First-principles data

Crystal; System; Theory; Remark; Bader charge of the attacked Al [e]; Bader charge of the leaving O [e]
vitreous HfAl2O5; reaction Al-O + HCl → Al-Cl + H-O of one molecule with one Al-O bond, at one 1.99 Å bond picked for a low transition state, with the attacked Al bonded to 5 O, and the leaving O to 2 Al and 1 Hf at angles of 86° and 130° to the bond, before the molecule comes; r2SCAN+rVV10; a learned potential made the glass; 2.49; -1.51